First-principles data

monoclinic NdNaBr4 in P2/c, No. 13; the Bethe-Salpeter equation (on r2SCAN's bands); binding energy of the lowest singlet exciton by the Bethe-Salpeter equation 1.279 eV; height of the lowest singlet exciton above the lowest triplet 213.8 meV; best-polarised oscillator strength of the first bright exciton 0.4 per nm³; total oscillator strength of the first bright exciton 0.12 per nm³; separation of the lowest singlet from the first that isn't dark 24 meV; height of the first bright exciton above the lowest singlet 320 meV
Zr<sub>5</sub>Te<sub>6</sub> in P-3m1; PBEsol; density 7.38 g/cm³; energy above competing phases 27 meV/atom; states at Fermi level 0.53 per eV per atom
Cd<sub>5</sub>Se<sub>4</sub>S in I-4, temperature: 300, mass of: Cd, mass: 24.3; Boltzmann equation in r2SCAN+rVV10, with Cd's mass set to 24.3; share of the lattice thermal conductivity that is tunnelling between modes at 300 K by the Boltzmann equation in r2SCAN, with one element's mass changed 2.19 %; share of the heat-carrying phonons' scattering that is by four-phonon collisions at 300 K by the Boltzmann equation in r2SCAN, with one element's mass changed 24.6 %; free path beyond which half of the heat is carried at 300 K by the Boltzmann equation in r2SCAN, with one element's mass changed 135.6 nm; lattice thermal conductivity along a at 300 K by the Boltzmann equation in r2SCAN, with one element's mass changed 6.80 W/(m K); lattice thermal conductivity along b at 300 K by the Boltzmann equation in r2SCAN, with one element's mass changed 6.80 W/(m K); lattice thermal conductivity along c at 300 K by the Boltzmann equation in r2SCAN, with one element's mass changed 5.67 W/(m K)
Fe2IrGa in F-43m, transition: Curie; r2SCAN linear response, Monte Carlo; Curie temperature by linear response 1102 K
Fe<sub>5</sub>CoGa<sub>2</sub> in Pbam; r2SCAN; density 8.21 g/cm³; energy above competing phases 24 meV/atom; cohesive energy 4.35 eV/atom; states at Fermi level 0.37 per eV per atom
Ru<sub>2</sub>CrGe in Fm-3m; time-dependent r2SCAN; main peak of electron energy loss by TDDFT 25.8 eV
SrCu<sub>2</sub>O<sub>3</sub> in Cmmm; r2SCAN+U; largest atomic moment 0.59 μB; magnetisation 0.00 T; lead of parallel spins over the best other order -167 meV per magnetic atom
VRh(111) surface in Cmmm; r2SCAN; surface energy 2.76 J/m²
MnGe<sub>2</sub> in I4/mcm; r2SCAN; largest atomic moment 2.70 μB; magnetisation 0.00 T; size of the spin polarisation at Fermi level 0.00 %; lead of parallel spins over the best other order -18 meV per magnetic atom
NaNbO3 in R3c; r2SCAN; calculated band gap 3.33 eV; vs expt.: NaNbO3 (Pbcm): band gap = 3.4 eV (approximate typical value)
Bi10Se3 in R-3m; r2SCAN+rVV10; calculated band gap 0.00 eV
CaMo<sub>2</sub>O<sub>4</sub> in Fd-3m; r2SCAN+U+rVV10; shear modulus 22 GPa; Young's modulus 63 GPa
Dy<sub>2</sub>(CN<sub>2</sub>)<sub>3</sub> in C2/m; HSE06 (remark: 4f levels left out); calculated least direct gap 3.77 eV
NbSb3O7 in P-1; r2SCAN+rVV10; calculated least direct gap 3.17 eV
MoCl3 in P63/mcm; r2SCAN+U+rVV10; magnetic moment 0.00 μB per atom
WMnB<sub>2</sub> in Amm2; r2SCAN; calculated band gap 0.00 eV
InGaTe3 in Cc; evGW0 from r2SCAN; least direct gap by evGW0 1.73 eV
MnFe<sub>4</sub> in Fmmm; r2SCAN; density 7.64 g/cm³; energy above competing phases 86 meV/atom; cohesive energy 4.29 eV/atom; states at Fermi level 0.78 per eV per atom
Ho<sub>4</sub>MgS<sub>7</sub> in Cm; the Bethe-Salpeter equation for an X-ray absorption spectrum (on r2SCAN's bands) (remark: at one of S's 7 sites); cross-section at the first peak of the S K edge by the Bethe-Salpeter equation 0.18 Mb
Hg<sub>2</sub>In<sub>2</sub>S in R-3m; r2SCAN, harmonic; top of the phonon spectrum by r2SCAN 208 cm⁻¹; lowest phonon among the waves that double the cell (negative if imaginary) by r2SCAN 25 cm⁻¹; ratio of the lowest phonon gap's upper edge to its lower (1 if there is no gap) by r2SCAN 1; root-mean-square displacement of In along one axis at 0 K by r2SCAN 0.0481 Å; mean frequency of In's vibrations by r2SCAN 78 cm⁻¹; mean force constant of In by r2SCAN 47 N/m
Sr2Hf3O8 in C2/m; r2SCAN; lattice thermal conductivity along a at 300 K by the Boltzmann equation in r2SCAN 5.44 W/(m K); lattice thermal conductivity along b at 300 K by the Boltzmann equation in r2SCAN 7.30 W/(m K); lattice thermal conductivity along c at 300 K by the Boltzmann equation in r2SCAN 8.52 W/(m K); free path beyond which half of the heat is carried at 300 K by the Boltzmann equation in r2SCAN 72.8 nm; mean lattice thermal conductivity with one isotope of each element at 300 K by the Boltzmann equation in r2SCAN 7.04 W/(m K); share of the heat-carrying phonons' scattering that is by four-phonon collisions at 300 K by the Boltzmann equation in r2SCAN 3.0 %
Sr6HfO8 in Fm-3m; HSE06; lattice thermal conductivity in its best direction at 600 K by the Boltzmann equation in HSE06 2.37 W/(m K)
ZrGa<sub>2</sub> in Cmmm; r2SCAN; magnetic moment 0.00 μB per atom
In<sub>3</sub>AlSb<sub>4</sub> in P-43m; an optimally tuned hybrid with spin-orbit coupling; calculated band gap 0.62 eV